First-principles data

aurostibite (gold diantimonide) (wavelength: 633, thickness: 10) was studied in r2SCAN, from the optical spectrum, where its Drude plasma frequency equals 4.87 eV.
Within r2SCAN, from the optical spectrum, Li16Cu5Ge5Te3 (space group R3m) (wavelength: 633, thickness: 10) is found to have a Drude plasma frequency of 3.18 eV.